Simulation summary

- MnIr2Te6 in C2/m, #12, (100) slab, terminated by Te over Ir: r²SCAN magnetic moment within the atomic spheres of the uppermost Mn atoms 3.72 μB
- monoclinic HfO2 in P2_1/c, #14, La_Hf-Al_Hf pair: PBE0 (remark: the host may rearrange around Al_Hf–La_Hf(0)) (2-/0) defect level above the top of the valence band 2.02 eV
- SnV2Br6 in C2/m, #12: r2SCAN+U+rVV10 formation energy -1.04 eV per atom
- Sr2NdBiO6 in P21/c, (11-3) surface, ending in 3 O over O, from the bulk band edges: r²SCAN (remark: 4f levels left out) valence band maximum below the vacuum level 6.30 eV
- K2MgCl4 in I4/mmm, #139, (001) slab, terminated by Cl over K, from the bulk band edges: r2SCAN+rVV10 conduction band minimum below the vacuum level 0.89 eV
- 10H-SiC in P3m1, #156, point defect H_i, Δμ at the growth limit of lowest defect ΔHf: r2SCAN with HSE06 band edges E_f(q = +1, EF = E_VBM) 1.28 eV, E_f(q = 0, EF = E_VBM) 3.73 eV, E_f(q = -1, EF = E_VBM) 4.97 eV
- PdSiSe3 in C2/m, #12, (20-1) slab, terminated by Se over Pd, from the bulk band edges: r2SCAN+rVV10 valence band maximum below the vacuum level 5.75 eV
- Ba2ScGaO5 in Imma, #74, (011) slab, terminated by a half-occupied layer of Sc over O: r²SCAN calculated surface electronic gap 2.40 eV
- RuIr3O8 in Immm, neutral Ir vacancy, site 2b at 0 0.5 0.5, Ir-rich: r²SCAN formation enthalpy 3.70 eV
- Ag2Te4O11 in P-1, #2, (010) slab, terminated by 2 O over O, from the bulk band edges: r²SCAN conduction band minimum below the vacuum level 4.44 eV
- Bi8Te4.5Se4.5 in R-3m, random alloy: r2SCAN+rVV10 formation energy -0.30 eV per atom
- SrRuO3 in P2_1/m, #11, (11-1) slab, terminated by O over O: r²SCAN surface energy γ 1.16 J m-2
- Ba2Ir2InSn3 in Cm, (001) surface, ending in Sn over BaIr and, on the other side, ending in In over BaIr: r²SCAN mean surface energy γ 0.80 J m-2, tensile surface stress averaged over both faces and all in-plane directions 0.6 N/m
- Ni3Te2Se4 in C2/m, #12, (100) slab, terminated by Te over Ni: r²SCAN work function Φ 4.50 eV
- TaRhGe in Pnma, neutral Ge vacancy, Ge-rich: r²SCAN formation enthalpy 2.94 eV
- Co3Ga2Al in P4/mmm, #123, (110) slab, terminated by Co3Ga2Al over Co3Ga2Al: r²SCAN half the trace of the surface stress tensor (tensile positive) 2.9 N/m